CsRbNaSb in P-3m1 by r2SCAN+rVV10 => field gradient Vzz (Sb) -1.79 ×10²¹ V/m², field gradient's asymmetry (Sb) 0.00, quadrupole coupling size (Sb) 23.5 MHz, highest NQR line (Sb) 7.06 MHz
HgBeTe2 in No. 8 by r2SCAN+rVV10 => electron density of states mass 0.29 m_e, effective density of conduction states at 300 K 3.8e+18 per cm³, distance to the next conduction band 0.08 eV, hole mass 0.32 m_e, hole density of states mass 0.60 m_e, effective density of valence states at 300 K 1.2e+19 per cm³